First-principles data

GaSe:Zn ([Zn] = 10^16.55 cm⁻³, growth temperature 900 °C, anion share 1) | VASP (PBEsol with hybrid band edges) (remark: in holes, at the solubility limit) | doping limit in cm⁻³ (log10): 15.69
T2-MgAl2C2 (P-3m1) | DFT-r2SCAN | net spin moment: 0.0 μ_B/atom
CuHg₃Te₄ (P4̄3m, No. 215), (110) surface | DFT-PBE | surface energy σ: 0.2 J m⁻²
4H-SiC sample with 10^19.5 aluminum impurity atoms per cubic centimeter, grown at an anion share of 1 and a temperature of 1850 °C | VASP (PBEsol) | log10 hole carrier concentration (cm-3): 18.75 | acceptor energy level: 0.160 eV | supersaturation of the dopant: -0.732 eV
Sr2BN2F (Pnma) | DFT-r2SCAN | formation energy from the elements: -2.0 eV per atom
layer of InAs on +0.25%-strained AlIn₃As₄, starting with the cation plane | DFT-PBEsol | barrier strain magnitude: 1.45 %
CsCo₂O₄ (I4̄, No. 82) | r2SCAN+U | largest site-resolved magnetic moment: 2.86 Bohr magnetons | spontaneous magnetization: 0.09 T | min(E_non-FM) − EFM: -466 meV per magnetic atom
Ta₉O₂₁(AsO₄) (I4̄, No. 82) | DD-r2SCANH with spin-orbit coupling | calculated E_gap: 5.2 eV